{"formula": "amorphous SiO₂ with 4.1 OH/nm²", "case": "reaction O-H* + Zr(NMe2)4 → O-Zr(NMe2)3* + HNMe2 (Zr(NMe2)4 = tetrakis(dimethylamido)zirconium) at a full inhibitor layer of bis(dimethylamino)dimethylsilane (bound by SiMe2(NMe2)2 + H* → SiC4H12N* + C2H7N; 2.1 per nm²), 1.45 nm² supercell", "xc": "optB88-vdW//r²SCAN+rVV10", "remark": "not checked against measurements; one patch of a glass that a learned potential made; the slab has a lower form", "TS energy relative to separated reactants [eV]": -0.41, "activation energy Ea referenced to the adsorbed state [eV]": 0.59, "energy change of reaction from isolated reactants to adsorbed products [eV]": -1.45, "energy of the separated products relative to the separated reactants [eV]": -0.95}